Simulation summary

Within PBEsol + Boltzmann transport, fcc Cu(110) with a thin Al2O3 capping layer generated by melt-quench (overlayer of 51 atoms/nm², configurational average (n = 2), 108 Å² surface supercell) (remark: the same calculation in r2SCAN missed its lab check; a learned potential made the layer) is found to have a fraction of drift momentum lost in surface scattering, 1 - p (0 if specular) of 0.435, a current-direction-averaged slope of film resistivity versus inverse thickness per surface, thick-film limit of 5.70 μΩ cm nm, an excess resistivity × film thickness per surface, thick-film limit, for current flow along [1-10] of 5.80 μΩ cm nm and an excess resistivity × film thickness per surface, thick-film limit, for current flow along [001] of 5.60 μΩ cm nm.
the P_Si substitutional defect at the (103) symmetric [010]-tilt grain boundary in C11b WSi2 (solute coverage of one atom per 1.00 nm²) was studied in PBEsol (remark: not checked against measurements), where its lowest segregation energy, referenced to a substitutional site in bulk WSi2 (negative values favour segregation) equals -0.16 eV.
a vacuum-separated HfO2 (001) slab containing 6 cation planes and constructed from the non-centrosymmetric orthorhombic structure (space group Pca2_1) (1 H2O added per 26 Å² cell on each of the two surfaces, polar c axis, (+) and (−) faces those of the as-cut slab) was studied in PBEsol on r²SCAN+rVV10 geometries (remark: not checked against measurements; the film left that phase as it relaxed, and what it became depends on the search), where its slab energy in excess of the bulk crystal and free H2O at 0 K, divided by the total area of both surfaces equals 0.646 J/m^2 and its energy with respect to the bulk monoclinic (P21/c) phase and isolated H2O at 0 K equals 236.1 meV per cation.
Zn migration by the vacancy mechanism in NiSi (space group Pnma) (on Si's site, paired with a vacancy of Si, axes b < a < c) was studied in r2SCAN, where its Bader charge on Zn in the most stable configuration equals 0.35 e, its Zn magnetic moment in the lowest-energy configuration equals 0.0 Bohr magnetons, its ΔV_rel (ground state) equals -4.5 Å³, its shortest Zn-Ni distance in the lowest-energy state equals 2.40 Å and its shortest Zn-Si distance in the lowest-energy state equals 2.64 Å.
Mn2(CO)10 adsorbed on α-cristobalite SiO2(101) with 4.9 single silanols per nm² (coverage 0.61 per nm², intact) was studied in r²SCAN+rVV10, where its Q_Bader(adsorbate), net equals -0.01 e and its ΔE_vac on adsorption equals -0.16 eV.
Within rev-vdW-DF2, the splitting of surface-bound BO into adsorbed boron and oxygen atoms on Al/Co-terminated CoAl(110) (remark: this method missed its lab check) is found to have an activation barrier relative to the adsorbed reactant of 1.46 eV.
Within r2SCAN, Cl replacing O (Cl_O) in monoclinic zirconium(IV) oxide (space group P21/c) (charge -1, on the O site with 3 Zr at 2.05 to 2.16 Å, atom: Zr with 6 O at 2.14 to 2.25 Å and 1 Cl at 2.44 Å, 2.4 Å from the defect) is found to have a ground-state Bader charge of Zr of 2.31 e and a change in Zr Bader charge relative to the perfect crystal of -0.35 e.
a rearranged form of fluorinated rutile TiO2(110), with terminal F and bridging F, after replacing 0.9 O per nm² by 2 F each (cell area 1.15 nm²) was studied in HSE06//r²SCAN+rVV10 (remark: sensitive to the slab's thickness), where its vacuum-level shift ΔE_vac from the unmodified surface, with the slab-interior potential as reference equals 0.26 eV.
Co replacing Al (Co_Al) in aluminium nitride (AlN) (global-minimum configuration found for each charge state) was studied in r2SCAN (remark: not checked against measurements), where its lowest principal value of the defect elastic dipole, q = -1, Fermi energy at the valence-band maximum (expansion positive) equals -1.1 eV, its elastic dipole tensor, middle principal component, q = -1, EF at VBM, positive if the defect expands the lattice equals 8.4 eV and its maximum eigenvalue of the elastic dipole tensor Pij for q = -1 and EF = E_VBM (positive = expansive) equals 8.4 eV.
Within HSE06-D3//r²SCAN+rVV10, ZrCl4 on the pristine bixbyite In2O3 (111) surface (coverage 0.56 per nm², reacted: split into ZrCl3 (on In and O) and Cl (on In), 1 Zr-Cl bond opened) (remark: not checked against measurements; other products may be lower) is found to have a reactive chemisorption energy, gas-phase reference (negative = exothermic) of -3.77 eV.
the aqueous cleavage of the Si-C bond of Si(OH)2F-CH3 (a cluster model of a low-k organosilicate) by HF (3 further explicit waters, etchant at 1 mol/L, associative path) was studied in B3LYP-D4/C-PCM (remark: this method missed its lab check), where its Gibbs free energy rise ΔG (25 °C, between the two barrier-defining points of ωB97M-V) equals 166.6 kJ mol⁻¹.
Within r2SCAN, the V_Si–F complex in orthorhombic dinickel silicide (Ni2Si) (space group Pnma) (fluorine with 10 Ni in its first coordination shell) (remark: rough, from a coarse k-mesh) is found to have an Ω_rel of -0.4 Å³.
a slab model of the tetragonal Hf0.5Zr0.5O2 (100) surface (P42/nmc, free-standing, 8 cation layers) (indices in the a, b, c = 3.6, 3.6, 5.2 Å setting, Hf/Zr alternating plane by plane, after adsorption of 5 H2O per side per 37 Å² cell) was studied in r²SCAN+rVV10 (remark: not checked against measurements; some molecules are loosely bound and turn easily; sensitive to the arrangement of H; the k-mesh can miss a band edge), where its electron affinity (EA) from the bulk conduction band minimum, higher-vacuum-level face equals 1.40 eV and its electron affinity (EA) based on the bulk conduction band edge, on the side where the vacuum level is lower equals 0.74 eV.
chlorine substituting for oxygen in amorphous indium gallium zinc oxide (In:Ga:Zn = 2:3:1) (O site, originally CN = 4 with r(O–Ga) = 1.94, 2.06 Å and r(O–In) = 2.23, 2.37 Å, EC − EF = 0, w.r.t. ½Cl2 and ½O2) was studied in r2SCAN (remark: a learned potential made the glass; not checked against measurements; one site in one model), where its ΔEf (charge +1) equals 1.73 eV.
A surface Ru atom (bonded to O and 9 Ru, and to Sn of the adsorbate; 1.1 Å below the adsorbate-free surface's top heavy atom) beside intact adsorbed Sn(NMe2)4 on Ru(0001), with a quarter layer of O in hcp hollows (2×2) (coverage 0.99 per nm²) was studied in RPBE ΔSCF on r²SCAN+rVV10 geometries (remark: its lab check passed, but had no case like this; at best metastable, as a reacted form is lower; a bond of the surface opens), where its Ru 3d5/2 binding energy (referenced to the Fermi level, calibrated to one measured line) equals 279.98 eV and its binding energy offset of the ruthenium 3d5/2 photoemission peak from the substrate's own peak equals -0.02 eV.
SiCl4 on GaN(0001) with 75% of top Ga sites capped by NH2 and 25% by NH3 (coverage 0.95 per nm², reacted: split into SiNH2Cl3 (with NH2 from the surface, unbound) and Cl (on Ga), 1 Si-Cl bond opened) was studied in HSE06-D3//r²SCAN+rVV10 (remark: not checked against measurements; the slab has an unscreened polarization field; other products may be lower), where its reactive chemisorption energy, gas-phase reference (negative = exothermic) equals -1.70 eV.
Within LAK, C on N's site in a stack of monoclinic HfO2(010) between TiN(001) electrodes with 3.7 more O per nm² (electrode termination layer at interface 1, number of Ti neighbours = 5, sheet density 9.4×10¹³/cm²) (remark: one site in one model) is found to have a carbon Bader charge of -1.85 e.
Er-doped tetragonal (P42/nmc) HfO2 with Er on 12.5% of cation sites and compensating vacancies on 3.12% of O sites (zero stress, one Hf28Er4O62 special quasirandom structure (SQS)) was studied in r²SCAN+rVV10 (remark: the tetragonal cell is distorted, and is tetragonal only on average), where its effective coordination of Er atoms equals 7.7, its average length of bonds to Er equals 2.323 Å, its effective coordination of Hf atoms equals 6.7, its average length of bonds to Hf equals 2.135 Å, its effective coordination of O atoms equals 3.5 and its average length of bonds to O equals 2.153 Å.
Within transition-state theory on HSE06-D3(BJ)//r²SCAN+rVV10, the reaction N-H* + MoO2Cl2 → N-MoO2Cl* + HCl at a full inhibitor layer of acetylacetone (enol) (bound by Hacac + NH2* → C5H7O2* + NH3; 3.4 per nm²), less one molecule per cell, on amorphous Si3N4 with 4.3 NH2 and 4.3 NH per nm² (1.16 nm² cell, gas at 10 Pa) (remark: not checked against measurements; its edge-sharing tetrahedra may be unusually reactive; one patch of a glass that a learned potential made; the slab has a lower form; with estimated vibrations) is found to have a log10 of the net turnover frequency in s⁻¹ at 250 °C, neglecting competing reactions of -2.2, a log10 of the net turnover frequency in s⁻¹ at 400 °C, neglecting competing reactions of -2.0 and a log10 of the net turnover frequency in s⁻¹ at 550 °C, neglecting competing reactions of -1.8.
Within harmonic transition-state theory on rev-vdW-DF2, the step in which adsorbed Rh(C2H5)(PF3)2 and adsorbed H react to give adsorbed Rh(PF3)2 and adsorbed C2H6 on Al/Rh-terminated RhAl(110) (remark: this method missed its lab check on barriers) is found to have a lg(kf/s⁻¹) at 200 °C, site-normalised, unit coverages of 8.5, a lg(kf/s⁻¹) at 300 °C, site-normalised, unit coverages of 9.3, a lg(kf/s⁻¹) at 400 °C, site-normalised, unit coverages of 9.8 and a log10 of the site-normalized backward rate constant in s⁻¹ at unit coverages, 300 °C of 2.4.
Within scalar-relativistic r²SCAN, an isolated pair of neutral Se and Y atoms (lowest electronic state found, spin-unrestricted) is found to have a N↑ − N↓ at 1.3 Å separation of 3, a N↑ − N↓ at 1.4 Å separation of 3, a N↑ − N↓ at 1.5 Å separation of 3, a N↑ − N↓ at 1.6 Å separation of 1, a N↑ − N↓ at 1.8 Å separation of 1 and a N↑ − N↓ at 2 Å separation of 1.
Within r²SCAN with half a core hole, an O atom (neighbours Zn at 1.94 Å (which has 4 O), Ga at 1.95 Å (5 O), Zn at 2.04 Å (4 O), In at 2.17 Å (5 O)) in InGaZnO4 in a low-density amorphous state at 5.24 g/cm³ (sample 2, generated by quenching, no defect introduced, smeared by 1 eV, energy axis anchored to the peak position measured for ZnO) (remark: such values missed their lab check; a learned potential made the glass) is found to have an E_onset (O K-edge, σ = 0.25 Mb) of 532.09 eV, a centre of gravity of the oxygen K-edge X-ray absorption spectrum over 528–548 eV of 539.03 eV, a position of the 1st of 2 absorption peaks at the O K edge of 535.2 eV and an O K-edge absorption peak energy (2nd of 2 peaks) of 538.2 eV.
gaseous SbF2 (name: antimony difluoride) was studied in B2GP-PLYP-D3(BJ)//ωB97X-D3(BJ) (remark: not checked against measurements), where its vertical ionization energy equals 8.71 eV, its adiabatic ionization potential equals 8.63 eV, its electron affinity (vertical) equals 1.16 eV, its adiabatic electron affinity equals 1.34 eV and its vertical detachment energy of the anion equals 1.44 eV.
CeO2 (space group Fm-3m) (fluorite-type structure, in shear on (111) along [11-2], other stresses relaxed) was studied in r2SCAN (remark: past the first instability in r2SCAN), where its minimum eigenvalue of the acoustic tensor at 21% shear strain equals 19.4 GPa, its minimum eigenvalue of the acoustic tensor at 24.5% shear strain equals 6.2 GPa and its minimum eigenvalue of the acoustic tensor at 28% shear strain equals -11.8 GPa.
Within harmonic transition-state theory on rev-vdW-DF2, CF2O(ads) → CFO(ads) + F(ads) on the Cu(111) surface (remark: this method missed its lab check on barriers) is found to have a log10 kf(200 °C) in s⁻¹ of 6.5, a log10 kf(300 °C) in s⁻¹ of 7.2, a log10 kf(400 °C) in s⁻¹ of 7.8, a log10 of the site-normalized backward rate constant in s⁻¹ at unit coverages, 300 °C of 4.9 and a base-10 logarithm of the reactive sticking coefficient at 300 °C of -6.5.
Ag replacing La (Ag_La) in hexagonal lanthanum sesquioxide (space group P-3m1) was studied in r2SCAN (remark: this charge state isn't settled), where its Bader charge on Ag for defect charge state q = +3 equals 1.14 e.
Within HSE06, a Pt interstitial (Pt_i) in cubic yttrium sesquioxide (space group Ia-3) is found to have a nearest-neighbor Pt-O distance (charge state +4) of 2.05 Å, a nearest-neighbor Pt-O distance (charge state +3) of 2.06 Å, a nearest-neighbor Pt-O distance (charge state +2) of 2.06 Å, a nearest-neighbor Pt-O distance (charge state 0) of 1.95 Å, a nearest-neighbor Pt-O distance (charge state -2) of 2.51 Å and a nearest-neighbor Pt-Y distance (charge state -3) of 2.48 Å.
the reaction Si2Cl6* → 2 SiCl3* on Si-terminated tetragonal MoSi2(112) was studied in harmonic transition-state theory on rev-vdW-DF2 (remark: this method missed its lab check on barriers; the path may rise further; only an estimate, as no saddle converged), where its log10 kf(200 °C) in s⁻¹ equals 6.9, its log10 kf(300 °C) in s⁻¹ equals 7.8, its log10 kf(400 °C) in s⁻¹ equals 8.5, its log10 of the site-normalized backward rate constant in s⁻¹ at unit coverages, 300 °C equals -7.1 and its base-10 logarithm of the reactive sticking coefficient at 300 °C equals -4.5.
the gas-phase dissociative electron attachment e⁻ + MoO2Cl2 → MoOCl2 + O⁻ was studied in ωB97M-V//ωB97X-D3(BJ) (remark: not checked against measurements; unsure, as CCSD(T) disagrees), where its 0 K thermochemical threshold energy equals 4.28 eV.
Within rev-vdW-DF2//r²SCAN+rVV10, the reaction Si2H6 → SiH3* + SiH3* on bare Si(100) slab with buckled Si–Si dimers in p(2×2) periodicity (supercell area of 1.18 nm²) (remark: r2SCAN+rVV10 missed its lab check on barriers; a lower path may exist; an approximate top, which may be no true saddle) is found to have an energy barrier with respect to the adsorbed state of 0.71 eV and a ΔE‡ relative to the separated reactants of 0.11 eV.
cubic elemental iron (Fe) (space group Im-3m) ((112)[-1-11] shear loading, all other σij = 0) was studied in PBEsol, where its strain perpendicular to the slip plane at a shear strain of 1.4% equals 0.2 %, its strain perpendicular to the slip plane at a shear strain of 3.5% equals 0.5 %, its strain perpendicular to the slip plane at a shear strain of 7% equals 1.1 %, its strain perpendicular to the slip plane at a shear strain of 10.5% equals 1.7 %, its strain perpendicular to the slip plane at a shear strain of 14% equals 2.5 % and its strain perpendicular to the slip plane at a shear strain of 17.5% equals 3.2 %.
Within ωB97M-V with measured sublimation enthalpies, the reaction 3 AlH3(N(CH3)3)(g) + MoF6(g) → Mo(s) + 3 AlHF2(g) + 3 N(CH3)3(g) + 3 H2(g) (remark: this method missed its lab check) is found to have a ΔrH(298 K) of -7.08 eV.